Crystal  Space group  Theory  Result
FeLi2GeO4  No. 31  r2SCAN+U  cell volume per atom 10.9 Å3/atom
WTa2Ti  No. 225  r2SCAN  optical absorption per unit volume of a small spherical particle in water between 400 and 700 nm 15 μm²/μm³; optical absorption per unit volume of a small spherical particle in water between 700 and 1350 nm 5.7 μm²/μm³
PdMnYSi2  No. 119  r2SCAN  resistivity–mean free path product along the worst axis 36.2 ×10⁻¹⁶ Ω m²
Co4Ni2Pd3  C2/m  r2SCAN  Vzz(Ni) 1.22 ×10²¹ V/m²; ηQ(Ni) 0.23; magnitude of e²qQ/h at the Ni site 4.79 MHz; highest zero-field quadrupole resonance frequency of the Ni nuclei 2.42 MHz
InCo4Y  No. 216  r2SCAN  Y 4d electron count per atom (filled states) 2.5; centre of gravity of the occupied Y 4d states with respect to the Fermi energy -2.77 eV; Co 3d electron count per atom (filled states) 7.7; centre of gravity of the occupied Co 3d states with respect to the Fermi energy -2.66 eV; In 5s electron count per atom (filled states) 1.2; centre of gravity of the occupied In 5s states with respect to the Fermi energy -6.59 eV
CeNa2SbS4  No. 10  r2SCAN  cell volume per atom 23.9 Å3/atom
MgCd4O5  I4/m  r2SCAN  B/G 2.49; vl 5.55 km/s; transverse elastic wave velocity vt 2.84 km/s; mean acoustic wave velocity 3.18 km/s; Debye temperature TD 410 K; κ_min 1.2 W/mK
Ga2Pt4MgY  No. 166  r2SCAN  incompressibility 139 GPa
PtCs4P2S8  No. 2  r2SCAN+rVV10  elastic constant C11 31.6 GPa; elastic constant C12 8.6 GPa; elastic constant C13 7.9 GPa; elastic constant C22 29.3 GPa; elastic constant C23 10.6 GPa; elastic constant C33 36.3 GPa
RuTiHf2  No. 123  r2SCAN  resistivity–mean free path product along the worst axis 20.6 ×10⁻¹⁶ Ω m²
(NH4)4P4S8·2H2O  No. 55  r2SCAN+rVV10 shifted to the HSE06 gap  direct absorption onset at α = 1 μm⁻¹ 3.73 eV; computed absorption onset relative to the band gap 0.16 eV; direct absorption onset at α = 10 μm⁻¹ 4.02 eV; direct-transition absorption coefficient α(589 nm) 0.00 per μm; ideal solar cell efficiency for a 0.5 μm thick absorber with direct absorption only 0.5 %
Co6HfGe6  No. 191  r2SCAN  hafnium 5d density of states at the Fermi energy per eV per hafnium atom 1.00; cobalt 3d density of states at the Fermi energy per eV per cobalt atom 0.65; germanium 4s density of states at the Fermi energy per eV per germanium atom 0.035; germanium 4p density of states at the Fermi energy per eV per germanium atom 0.19